Calculated properties

* monoclinic HfO2 [P21/c], Ba on Hf's site next to a vacancy of O, charge 0, on the O site with 3 Hf at 2.04 to 2.14 Å, atom: O with 2 Hf at 1.95 to 2.05 Å and 1 Ba at 2.38 Å, 2.4 Å from the defect: DFT-r2SCAN ground-state q_Bader(O) -1.28 e, O Bader charge variation ΔQ with respect to the perfect lattice 0.01 e
* baddeleyite (zirconia), interstitial O paired with Ti incorporated on the Zr sublattice, charge 0, atom: O with 1 O at 1.48 Å and 3 Zr at 2.12 to 2.71 Å, part of the defect: DFT-r2SCAN ground-state q_Bader(O) -0.67 e